Au$_3$Sr$_2$Si (Pmm2) by DFT-HSE06 => density of states within about 0.4 eV of the Fermi level 0.359 states/eV per atom
PbClI (Pnma) by GW (G0W0 from r2SCAN) => calculated smallest direct gap 3.710 eV